First-principles data

[r2SCAN] Al2BN3 [P3m1], at 8 GPa: change in volume = -3.103 %
[PBE] WZ GaAs: lowest optical phonon at the zone centre (negative if imaginary) = 55.73 cm⁻¹
[PET-OMat-S (machine-learned potential)] Ni4Pt2Fe [R-3m, No. 166], biaxially strained by -1.6% in the (0001) plane: energy relative to the unstrained cell = 10.48 meV/atom, mean in-plane stress, positive in tension = -8.660 GPa
[PBE] In3Pd5 [Pbam, No. 55]: longest distance from Pd to its first shell of neighbours = 3.417 Å
[LDA] Pb2HfTiO6 [P4/mmm]: formation energy = -2.77 eV per atom
[r2SCAN+rVV10] antiperovskite SnCa3O: bulk modulus = 62 GPa
[GLLB-SC] alpha-PbF2 [Pnma, No. 62], biaxially strained by +1.2% in the (001) plane: hole mass (harmonic mean over directions) = 1.786 m_e
[r2SCAN] Ni4Pt3 [C2/m, No. 12], spins antiparallel between neighbouring (010) planes (remark: doubtful): density of states within about 0.4 eV of the Fermi level = 1.167 states/eV per atom
[EAM (force field)] MoFe2 [P63/mmc, No. 194], biaxially strained by +1% in the (10-10) plane: energy relative to the unstrained cell = 2.875 meV/atom, mean in-plane stress, positive in tension = 3.477 GPa
[HSEsol] SnHfSr2O6 [Fm-3m, No. 225]: calculated band gap = 5.67 eV
[LDA] SiC [P3m1, No. 156]: density of states within about 0.2 eV of the Fermi level = 0.179 states/eV per atom
[PBE+D3(BJ)] ordered MoVS3.5Te0.5 [P3m1, No. 156], biaxially strained by -1% in the (0001) plane: strain normal to the (0001) plane = 0.331 %
[r2SCAN] Ti2LaNaO6 [P4/mmm, No. 123]: calculated smallest direct gap = 2.597 eV
[MACE-MPA-0 (machine-learned potential)] WMo [Cmmm], -3.6% biaxial strain in the (001) plane: lowest optical phonon at the zone centre (negative if imaginary) = 156.8 cm⁻¹
[PBEsol] MoZrN2 [P-6m2, No. 187]: density of states within about 0.2 eV of the Fermi level = 0.274 states/eV per atom
[LDA] AgK5Se3 [P-62m, No. 189]: volume = 33.5 Å³ per atom
[PET-OMat-S (machine-learned potential)] stishovite (SiO2) [P42/mnm, No. 136], at 5 GPa: elastic constant C44 = 238.2 GPa [expt.: SiO2 (stishovite (rutile structure), P42/mnm) at ambient pressure: C44 252 GPa (298 K)]
[PBEsol] HfTi2Nb3N6 [C2/m]: volume = 10.3 Å³ per atom
[SevenNet-0 (machine-learned potential)] InSi2TaO8 [I-4m2, No. 119]: bulk modulus = 215 GPa
[PBEsol] ordered ZnS0.5Se0.5 [P-4m2, No. 115]: formation energy = -0.73 eV per atom
[HSE06@PBE] Al5InTe3Se3, sheet, +2% biaxial strain in its plane (remark: doubtful): electron affinity = 3.56 eV
[PBEsol] TiSO5 [Pnma], +2% uniaxial strain along [010], other dimensions held: mean distance to the nearest neighbour = 1.565 Å, shortest distance from O to its first shell of neighbours = 1.463 Å, longest distance from O to its first shell of neighbours = 1.797 Å
[PBE0] WS2 [P63/mmc], -3% biaxial strain in the (0001) plane: calculated band gap = 2.18 eV [expt.: unstrained WS2 (2H, P63/mmc): band gap 1.35 eV (single crystal, 300 K, indirect, optical absorption)]
[r2SCAN] VCrOF5 [P1, No. 1]: net magnetic moment = 0.17 μB per atom